{"compound": "cubic Ba₂MgWO₆(100) with a zinc-blende BN(100) overlayer", "method": "r²SCAN+rVV10 with HSE06 band edges", "valence-band edge of BN above that of Ba₂MgWO₆ [eV]": 2.05, "conduction-band edge of BN above that of Ba₂MgWO₆ [eV]": 3.55}
{"compound": "junction between Sr₀.₅Pb₀.₅SnO₃ and Ba₀.₅Sr₀.₅Hf₀.₇₅Ti₀.₂₅O₃ grown on Sr₀.₅Pb₀.₅SnO₃(001)", "method": "a dielectric-dependent hybrid + spin-orbit coupling", "valence-band edge of Sr₀.₅Pb₀.₅SnO₃ above that of Ba₀.₅Sr₀.₅Hf₀.₇₅Ti₀.₂₅O₃ [eV]": 0.653, "theoretical energy gap of Sr₀.₅Pb₀.₅SnO₃ [eV]": 3.290, "theoretical energy gap of Ba₀.₅Sr₀.₅Hf₀.₇₅Ti₀.₂₅O₃ [eV]": 4.626}
{"compound": "hexagonal MoS₂(0001) with a NaCl-type InTe(111) overlayer", "method": "r²SCAN+rVV10", "remark": "this method failed a lab check: work of separation", "work of interfacial separation [J/m2]": 0.33}
{"compound": "zircon-type NbBO₄(110) with a high-temperature BaSiO₃(001) overlayer", "method": "r²SCAN+rVV10", "work of interfacial separation [J/m2]": 0.52, "shortest interfacial contact distance [Å]": 2.04, "interfacial dipole [eV]": -2.01}
{"compound": "hexagonal Si₃N₄(101̄0) with a tetragonal SrHBr(001) overlayer", "method": "r²SCAN+rVV10 with HSE06 band edges", "valence-band edge of SrHBr above that of Si₃N₄ [eV]": -0.72, "conduction-band edge of SrHBr above that of Si₃N₄ [eV]": -1.74}
{"compound": "junction between SrHf₀.₅Ti₀.₅O₃ and PbTiO₃ grown on Sr₀.₅Pb₀.₅TiO₃(001)", "method": "a dielectric-dependent hybrid + spin-orbit coupling", "valence-band edge of SrHf₀.₅Ti₀.₅O₃ above that of PbTiO₃ [eV]": -1.332, "theoretical energy gap of SrHf₀.₅Ti₀.₅O₃ [eV]": 4.778, "theoretical energy gap of PbTiO₃ [eV]": 2.444}
{"compound": "junction between Cd₀.₃₁₂₅Mg₀.₆₈₇₅S₀.₂₅Se₀.₇₅ and Hg₀.₀₆₂₅Mg₀.₉₃₇₅S₀.₆₈₇₅Se₀.₃₁₂₅ grown on ZnSe₀.₆₈₇₅Te₀.₃₁₂₅(001)", "method": "HSE06 + spin-orbit coupling", "conduction-band edge of Hg₀.₀₆₂₅Mg₀.₉₃₇₅S₀.₆₈₇₅Se₀.₃₁₂₅ above that of Cd₀.₃₁₂₅Mg₀.₆₈₇₅S₀.₂₅Se₀.₇₅ [eV]": 0.213, "valence-band edge of Cd₀.₃₁₂₅Mg₀.₆₈₇₅S₀.₂₅Se₀.₇₅ above that of Hg₀.₀₆₂₅Mg₀.₉₃₇₅S₀.₆₈₇₅Se₀.₃₁₂₅ [eV]": 0.458, "theoretical energy gap of Cd₀.₃₁₂₅Mg₀.₆₈₇₅S₀.₂₅Se₀.₇₅ [eV]": 2.794, "theoretical energy gap of Hg₀.₀₆₂₅Mg₀.₉₃₇₅S₀.₆₈₇₅Se₀.₃₁₂₅ [eV]": 3.465}
{"compound": "2D heterostructure HfSe₃/HfS₃", "method": "r²SCAN+rVV10", "interlayer binding energy per unit area [meV/Å²]": 16.41, "interlayer spacing [Å]": 3.49, "interfacial dipole [eV]": -0.01}
{"compound": "La_Ni at the NiSi(100)/Si(111) interface", "system": "1.3×10¹⁴ per cm²", "method": "r2SCAN", "remark": "another sort of site lies lower; an idealized interface; this method failed its lab check", "ΔΦ_Bn (doped − undoped) [eV]": -0.04}
{"compound": "Rh(111) on Ta-ended TaN(0001) (tungsten carbide structure)", "method": "r²SCAN+rVV10", "remark": "this method failed its lab check", "work of separation (WoS) [J/m2]": 6.41, "adhesion work (no more than twice the surface energy of the metal) [J/m2]": 5.34, "contact angle [degrees]": 0}
{"compound": "La on GaN(000-1)", "method": "r²SCAN with HSE06 band edges", "remark": "this method failed its lab check", "n-SBH [eV]": 0.90, "p-SBH [eV]": 2.25}
{"compound": "HfTl/a-SiO₂ interface", "method": "r2SCAN", "remark": "a learned potential made the glass", "effective work function [eV]": 4.005, "work function Φ of the detached electrode [eV]": 3.971, "work of separation with slabs frozen at the interface geometry [J/m2]": 0.193}